r2SCAN ΔSCF on r2SCAN+rVV10 geometries gives a surface Ti atom (bonded to 5 O, and to O of the adsorbate; 0.8 Å below the adsorbate-free surface's top heavy atom) beside adsorbed atomic O on clean anatase TiO2(101) (coverage 0.86 per nm²) (remark: less sure for a transition metal in a compound) a core-level Ti 2p3/2 binding-energy shift (relative to the substrate's own line) of -0.15 eV, an initial-state part of the Ti 2p3/2 shift (relative to the substrate's own line) of -0.26 eV and a final-state (screening) part of the Ti 2p3/2 shift (relative to the substrate's own line) of 0.11 eV.